With r²SCAN, we obtain for Ag₂CdHfS₂Te₂ in Fmm2 a D_calc of 5.975 g/cc, an average distance from each atom to its closest neighbor of 2.549 angstrom, a lattice parameter a of 8.523 angstrom, a b-axis lattice constant of 8.865 angstrom, a lattice constant c of 12.15 angstrom and a mean bond length between the Hf site and its 2 nearest neighbours of 2.408 angstrom. With r²SCAN, we obtain for MnP2 in P6/mmm (remark: not the ground state) a D_calc of 4.347 g/cc, an average distance from each atom to its closest neighbor of 2.582 angstrom, a lattice parameter a of 4.354 angstrom, a lattice constant c of 2.720 angstrom and a mean bond length between the P site and its 3 nearest neighbours of 2.514 angstrom. Calculations on Ca₄OPSb in I4mm with r²SCAN yield a D_calc of 3.251 g/cc, an average distance from each atom to its closest neighbor of 2.594 angstrom, a lattice parameter a of 4.578 angstrom, a lattice constant c of 16.04 angstrom and a mean bond length between the Sb site and its 9 nearest neighbours of 3.284 angstrom. Calculations on MoAlC in P4/nmm with r²SCAN yield a D_calc of 5.944 g/cc, an average distance from each atom to its closest neighbor of 2.082 angstrom, a lattice parameter a of 3.026 angstrom, a lattice constant c of 8.231 angstrom and a mean bond length between the Mo site and its 5 nearest neighbours of 2.166 angstrom. With r²SCAN, we obtain for Sr2AgAs in R-3m a D_calc of 4.343 g/cc, an average distance from each atom to its closest neighbor of 3.173 angstrom, a lattice parameter a of 4.620 angstrom, a lattice constant c of 22.22 angstrom and a mean bond length between the As site and its 6 nearest neighbours of 3.090 angstrom. Calculations on WGa3 in Pmm2 with r²SCAN yield a D_calc of 10.57 g/cc, an average distance from each atom to its closest neighbor of 2.733 angstrom, a lattice parameter a of 2.775 angstrom, a b-axis lattice constant of 4.670 angstrom, a lattice constant c of 4.763 angstrom and a mean bond length between the Ga site and its 12 nearest neighbours of 2.796 angstrom. With r²SCAN, we obtain for KTaN2 in I-42d a D_calc of 5.590 g/cc, an average distance from each atom to its closest neighbor of 2.175 angstrom, a lattice parameter a of 5.841 angstrom, a lattice constant c of 8.640 angstrom and a mean bond length between the K site and its 4 nearest neighbours of 2.890 angstrom. With r²SCAN, we obtain for AlCs₂H₆Li in P3̄m1 a D_calc of 3.126 g/cc, an average distance from each atom to its closest neighbor of 2.055 angstrom, a lattice parameter a of 6.174 angstrom, a lattice constant c of 4.921 angstrom and an average distance from Cs to its 18 nearest neighbors of 3.388 angstrom.